| Crystal | System | Functional | ¹³C Fermi contact term a [MHz] | b(¹³C) (where A∥ = a + 2b) [MHz] | net spin within the atom's Voronoi cell [electrons] |
|---|---|---|---|---|---|
| 4H-SiC | (Ge(Si)–O(C)) defect complex, 4H polytype, charge +1, spin 1/2, on the hexagonal site of C and the quasi-cubic site of Si, about Cs symmetry, nucleus: C with 3 Si at 1.86 to 1.87 Å and 1 Ge at 1.93 Å, 1.93 Å from the atom with the most spin | PBEsol on HSE06 geometries | 6.66 | 5.09 | 0.056 |